DFT results

According to r2SCAN+U, tetragonal nickel vanadium oxide Ni₂VO₄ in I4₁/amd, no. 141 has a net moment of 0.43 μB per atom.